| formula | method | remark | result |
|---|---|---|---|
| C(0001) [P6$_3$/mmc] on CaPtF$_6$(01$\bar{1}$2) [R$\bar{3}$] | r2SCAN+rVV10 | this method failed a lab check: work of separation | W$_{sep}$ 0.195 J/m² |
| PtIn$_2$(111) [Fm$\bar{3}$m] on Ni$_3$S$_2$(21$\bar{3}$1) [R32] | r2SCAN+rVV10 | - | W$_{sep}$ 1.04 J/m²; shortest interatomic distance across the interface 2.47 Å; interfacial contact potential -1.11 eV |
| RuTe$_2$(100) [Pa$\bar{3}$] on HgCdTe$_2$(001) [P$\bar{4}$m2] [zincblende (100)] | r2SCAN+rVV10 | - | W$_{sep}$ 0.662 J/m²; shortest interatomic distance across the interface 2.76 Å; interface dipole (ID) 0.150 eV |
| Pnma MoO3(100) on P-3m1 CaZn2P2(10-11) | r2SCAN+rVV10 | - | W$_{sep}$ 0.755 J/m²; shortest interatomic distance across the interface 2.06 Å; interface dipole (ID) 2.30 eV |
| CdSe(0001)A [P6$_3$mc] on ZnGeO$_3$(0001) [R$\bar{3}$] | r2SCAN+rVV10 | - | W$_{sep}$ 0.761 J/m²; shortest interatomic distance across the interface 2.44 Å; interface dipole (ID) 0.272 eV |
| TiC(100) [Fm$\bar{3}$m] on Au(111) [Fm$\bar{3}$m], lattice match 3 | r2SCAN+rVV10 | - | W$_{sep}$ 1.74 J/m²; shortest interatomic distance across the interface 2.20 Å; interfacial contact potential -0.700 eV |
| TlInSe$_2$(100) [I4/mcm] on GaAs(111)B [F$\bar{4}$3m] | r2SCAN+rVV10 | - | W$_{sep}$ 0.392 J/m²; shortest interatomic distance across the interface 2.39 Å; interface dipole (ID) 0.539 eV |
| Pnma BaCu2Se2(101) on R-3m GeSb2Te4(0001) | r2SCAN+rVV10 | - | W$_{sep}$ 0.399 J/m²; shortest interatomic distance across the interface 2.66 Å |
| SmSF(001) [P4/nmm] on AlP(100) [F$\bar{4}$3m] | r2SCAN+rVV10 | - | W$_{sep}$ 1.29 J/m²; shortest interatomic distance across the interface 2.47 Å; interface dipole (ID) -0.552 eV |
| InSb(110) [F$\bar{4}$3m] on La$_2$O$_3$(110) [Ia$\bar{3}$] | r2SCAN+rVV10 | - | W$_{sep}$ 0.466 J/m²; shortest interatomic distance across the interface 2.10 Å; interface dipole (ID) 1.46 eV |
| Ag(100) [Fm$\bar{3}$m] on TlInTe$_2$(100) [I4/mcm] | r2SCAN+rVV10 | this method failed a lab check: work of separation | W$_{sep}$ 0.702 J/m² |
| InF$_3$(01$\bar{1}$2) [R$\bar{3}$c] on InGaSb$_2$(100) [P$\bar{4}$m2] [zincblende (110)] | r2SCAN+rVV10 | - | W$_{sep}$ 0.833 J/m²; shortest interatomic distance across the interface 1.90 Å; interface dipole (ID) 0.293 eV |
| IrSi(010) [Pnma] on Sb$_2$Te$_3$(0001) [R$\bar{3}$m] | r2SCAN+rVV10 | this method failed a lab check: work of separation | W$_{sep}$ 0.986 J/m² |
| R-3c AlF3(10-14) on Pm-3m Ca3SnO(110) | r2SCAN+rVV10 | - | W$_{sep}$ 1.00 J/m²; shortest interatomic distance across the interface 2.29 Å; interface dipole (ID) 2.98 eV |
| Zn(0001) in contact with SrMoO$_4$(112) (scheelite type) | r2SCAN+rVV10 | this method failed a lab check: a work of adhesion's change between two substrates | W$_{sep}$ 0.440 J/m²; W$_{adh}$ (upper limit 2 × metal surface energy) 0.439 J/m²; Young contact angle θ$_Y$ 104 deg |
| Im-3m Na(110) on Fm-3m TiC(100) | r2SCAN+rVV10 | - | W$_{sep}$ 1.04 J/m²; shortest interatomic distance across the interface 2.54 Å; interfacial contact potential -1.67 eV |